DFT-r2SCAN predicts that an O atom (bonded to 3 Ga; 2.36 Å from the defect) at an O vacancy holding two H (charge 0; as two H on metals; the missing O was bonded to 3 Ga; nearest metals Ga at 2.0 Å, Ga at 2.1 Å, Ga at 2.5 Å, Ga at 3.4 Å and In at 3.5 Å) in a-In-Ga-O (cation ratio In:Ga = 1:5) (remark: not checked against measurements; a learned potential made the glass; with the core hole its sign may differ) has an initial-state O 1s binding-energy shift (relative to its element's mean in the defect-free film) of 0.26 eV and an initial-state O 1s binding-energy shift (relative to the same atom without the defect) of 0.17 eV.

DFT-r2SCAN predicts that an O atom (bonded to 2 In and 2 Ga; 3.65 Å from the defect) at interstitial H (charge -1; as a hydroxyl; nearest metals Ga at 2.3 Å, Ga at 2.4 Å, In at 2.6 Å, In at 2.8 Å and Ga at 3.0 Å) in a-In-Ga-O (cation ratio In:Ga = 2:1) (remark: not checked against measurements; a learned potential made the glass; it may ionize in a larger cell; metals trap two of the electrons, and in HSE06 such forms are almost never as stable as charge +1; includes a lasting rearrangement of the glass; without the cell's charged background, about 0.2 eV higher per unit of positive charge; with the core hole its sign may differ) has an initial-state O 1s binding-energy shift (relative to its element's mean in the defect-free film) of -0.17 eV and an initial-state O 1s binding-energy shift (relative to the same atom without the defect) of -0.11 eV.

DFT-r2SCAN predicts that an O atom (bonded to 3 In and 1 Zn; to 2 In and 2 Zn without the defect; 2.67 Å from the defect) at interstitial H (charge -1; as H on metal; nearest metals Zn at 1.6 Å, Zn at 2.2 Å, Zn at 2.7 Å, In at 2.8 Å and Zn at 3.0 Å) in amorphous In-Zn oxide (In:Zn = 2:1) (remark: not checked against measurements; a learned potential made the glass; usually not the lowest form at this charge; includes a lasting rearrangement of the glass; without the cell's charged background, about 0.2 eV higher per unit of positive charge; with the core hole its sign may differ) has an initial-state O 1s binding-energy shift (relative to its element's mean in the defect-free film) of -0.14 eV and an initial-state O 1s binding-energy shift (relative to the same atom without the defect) of -0.26 eV.

DFT-r2SCAN predicts that an O atom (bonded to 2 In and 2 Zn; 2.57 Å from the defect) at an O vacancy with one H 2.1 Å away (charge -1; as H on metal; the missing O was bonded to 1 In and 3 Zn; the metals nearest to the vacant site are Zn at 1.6 Å, Zn at 1.9 Å, In at 2.0 Å, Zn at 2.7 Å and Zn at 3.3 Å) in non-crystalline In–Ga–Zn oxide with [In]:[Ga]:[Zn] = 3:1:1 (remark: not checked against measurements; a learned potential made the glass; it may ionize in a larger cell; metals trap two of the electrons, and in HSE06 such forms are almost never as stable as charge +1; without the cell's charged background, about 0.2 eV higher per unit of positive charge; with the core hole its sign may differ) has an initial-state O 1s binding-energy shift (relative to its element's mean in the defect-free film) of 0.04 eV and an initial-state O 1s binding-energy shift (relative to the same atom without the defect) of 0.23 eV.

DFT-r2SCAN gives an O atom (bonded to 1 Ga and 3 Zn; 3.15 Å from the defect) at interstitial H (charge +1; as a hydroxyl; nearest metals Zn at 2.4 Å, Zn at 2.5 Å, Zn at 2.5 Å, Zn at 2.6 Å and Zn at 2.8 Å) in a-Ga-Zn-O (cation ratio Ga:Zn = 1:5) (remark: not checked against measurements; a learned potential made the glass; includes a lasting rearrangement of the glass; without the cell's charged background, about 0.2 eV higher per unit of positive charge; with the core hole its sign may differ) an initial-state O 1s binding-energy shift (relative to its element's mean in the defect-free film) of 0.26 eV and an initial-state O 1s binding-energy shift (relative to the same atom without the defect) of 0.04 eV.

DFT-r2SCAN predicts that an O atom (bonded to 3 In; to 4 In without the defect; 3.88 Å from the defect) at interstitial H (charge -1; as a hydroxyl; nearest metals In at 2.6 Å, Ga at 2.6 Å, In at 2.6 Å, In at 2.6 Å and Ga at 2.9 Å) in amorphous In-Ga-Zn oxide (In:Ga:Zn = 3:2:1) (remark: not checked against measurements; a learned potential made the glass; it may ionize in a larger cell; metals trap two of the electrons, and in HSE06 such forms are almost never as stable as charge +1; without the cell's charged background, about 0.2 eV higher per unit of positive charge; with the core hole its sign may differ) has an initial-state O 1s binding-energy shift (relative to its element's mean in the defect-free film) of -0.46 eV and an initial-state O 1s binding-energy shift (relative to the same atom without the defect) of -0.04 eV.

DFT-r2SCAN gives an O atom (bonded to 4 Zn; 2.52 Å from the defect) at interstitial H (charge -1; as a hydroxyl; nearest metals Zn at 2.2 Å, Zn at 2.4 Å, Zn at 2.5 Å, Zn at 2.5 Å and Zn at 2.6 Å) in a-In-Zn-O (cation ratio In:Zn = 1:3) (remark: not checked against measurements; a learned potential made the glass; it may ionize in a larger cell; metals trap two of the electrons, and in HSE06 such forms are almost never as stable as charge +1; without the cell's charged background, about 0.2 eV higher per unit of positive charge; with the core hole its sign may differ) an initial-state O 1s binding-energy shift (relative to its element's mean in the defect-free film) of -0.37 eV and an initial-state O 1s binding-energy shift (relative to the same atom without the defect) of 0.00 eV.

DFT-r2SCAN predicts that an O atom (bonded to 2 Ga and 1 Zn; 2.73 Å from the defect) at an O vacancy holding one H (charge +1; as H on metal; the missing O was bonded to 2 Ga and 1 Zn; nearest metals Ga at 2.1 Å, Zn at 2.4 Å, Ga at 2.5 Å, Ga at 2.6 Å and Zn at 3.2 Å) in a-Ga-Zn-O (cation ratio Ga:Zn = 2:1) (remark: not checked against measurements; a learned potential made the glass; without the cell's charged background, about 0.2 eV higher per unit of positive charge; with the core hole its sign may differ) has an initial-state O 1s binding-energy shift (relative to its element's mean in the defect-free film) of 0.01 eV and an initial-state O 1s binding-energy shift (relative to the same atom without the defect) of 0.01 eV.

DFT-r2SCAN predicts that an O atom (bonded to 2 In and 1 Ga; 1.89 Å from the defect) at interstitial H (charge +1; as a hydroxyl; nearest metals Ga at 2.5 Å, In at 2.5 Å, Ga at 2.7 Å, In at 2.7 Å and Ga at 3.0 Å) in a-In-Ga-O (cation ratio In:Ga = 3:1) (remark: not checked against measurements; a learned potential made the glass; includes a lasting rearrangement of the glass; without the cell's charged background, about 0.2 eV higher per unit of positive charge; with the core hole its sign may differ) has an initial-state O 1s binding-energy shift (relative to its element's mean in the defect-free film) of 0.48 eV and an initial-state O 1s binding-energy shift (relative to the same atom without the defect) of 0.48 eV.

DFT-r2SCAN predicts that an O atom (bonded to 3 In and 1 Zn; 2.68 Å from the defect) at an O vacancy holding one H (charge -1; as H on metal; the missing O was bonded to 3 In; nearest metals In at 2.0 Å, In at 2.1 Å, In at 2.3 Å, In at 3.1 Å and In at 3.3 Å) in non-crystalline In–Ga–Zn oxide with [In]:[Ga]:[Zn] = 4:1:1 (remark: not checked against measurements; a learned potential made the glass; metals trap two of the electrons, and in HSE06 such forms are almost never as stable as charge +1; includes a lasting rearrangement of the glass; without the cell's charged background, about 0.2 eV higher per unit of positive charge; with the core hole its sign may differ) has an initial-state O 1s binding-energy shift (relative to its element's mean in the defect-free film) of 0.24 eV and an initial-state O 1s binding-energy shift (relative to the same atom without the defect) of -0.38 eV.

DFT-r2SCAN predicts that an O atom (bonded to 2 In and 2 Zn; to 2 In and 1 Zn without the defect; 3.19 Å from the defect) at an O vacancy (charge +2; the missing O was bonded to 2 In and 2 Zn; nearest metals Zn at 2.2 Å, In at 2.5 Å, In at 2.6 Å, Zn at 2.7 Å and Zn at 3.1 Å) in a-In-Zn-O (cation ratio In:Zn = 1:2) (remark: not checked against measurements; a learned potential made the glass; without the cell's charged background, about 0.2 eV higher per unit of positive charge; with the core hole its sign may differ) has an initial-state O 1s binding-energy shift (relative to its element's mean in the defect-free film) of -0.14 eV and an initial-state O 1s binding-energy shift (relative to the same atom without the defect) of 0.34 eV.

DFT-r2SCAN gives an O atom (bonded to 3 In and 1 Zn; 3.80 Å from the defect) at an O vacancy with one H 3.6 Å away (charge -1; as H on metal; the missing O was bonded to 3 In and 1 Ga; the metals nearest to the vacant site are Zn at 1.5 Å, Ga at 1.6 Å, In at 2.5 Å, Zn at 2.8 Å and Zn at 3.5 Å) in non-crystalline In–Ga–Zn oxide with [In]:[Ga]:[Zn] = 3:1:2 (remark: not checked against measurements; a learned potential made the glass; it may ionize in a larger cell; metals trap two of the electrons, and in HSE06 such forms are almost never as stable as charge +1; without the cell's charged background, about 0.2 eV higher per unit of positive charge; with the core hole its sign may differ) an initial-state O 1s binding-energy shift (relative to its element's mean in the defect-free film) of 0.08 eV and an initial-state O 1s binding-energy shift (relative to the same atom without the defect) of 0.11 eV.